{"formula": "hexagonal WNbS4", "sg": "P-6m2, hexagonal", "xc": "DFT (LDA)", "remark": "doubtful: it includes the strain energy of another functional's geometry", "formation energy from the elements [eV/atom]": -1.1}
{"formula": "PdAuCu2Sn4", "sg": "P2/m", "case": "1 + 1 superlattice", "xc": "DFT-PBEsol", "formation energy from the elements [eV/atom]": -0.2}
{"formula": "Co2NiPdSi3Ge", "sg": "Pm", "case": "1 + 1 superlattice", "xc": "DFT-PBEsol", "remark": "doubtful: it includes the strain energy of another functional's geometry", "formation energy from the elements [eV/atom]": -0.5}
{"formula": "LaLuY2O6", "sg": "P3m1", "case": "1 + 1 superlattice", "xc": "DFT-PBE", "formation energy from the elements [eV/atom]": -3.5}
{"formula": "tetragonal WGeSi", "sg": "I4mm, tetragonal", "xc": "r2SCAN+rVV10", "remark": "doubtful: it includes the strain energy of another functional's geometry", "formation energy from the elements [eV/atom]": -0.1}
{"formula": "hexagonal Ni7Si4", "sg": "P-6m2, hexagonal", "xc": "MACE-MPA-0 (machine-learned potential)", "formation energy from the elements [eV/atom]": -0.5}
{"formula": "ZrSeTe", "case": "2D sheet", "xc": "DFT-r2SCAN", "remark": "doubtful: it includes the strain energy of another functional's geometry", "formation energy from the elements [eV/atom]": -1.3}
{"formula": "tetragonal In2HgCdSc2C4", "sg": "P-4m2, tetragonal", "case": "1/1 superlattice", "xc": "DFT-r2SCAN", "remark": "doubtful: it includes the strain energy of another functional's geometry", "formation energy from the elements [eV/atom]": 0.7}
{"formula": "orthorhombic AlIrY", "sg": "Imma, orthorhombic", "xc": "r2SCAN+rVV10", "remark": "doubtful: it includes the strain energy of another functional's geometry", "formation energy from the elements [eV/atom]": -0.9}
{"formula": "MoVSe4", "sg": "P-6m2", "xc": "rev-vdW-DF2", "formation energy from the elements [eV/atom]": -0.7}
{"formula": "PdAuSn4Bi4", "sg": "C2", "case": "1 + 1 superlattice", "xc": "DFT-r2SCAN", "formation energy from the elements [eV/atom]": 0.0}
{"formula": "cubic PbCsF3", "xc": "DFT (LDA)", "formation energy from the elements [eV/atom]": -2.6}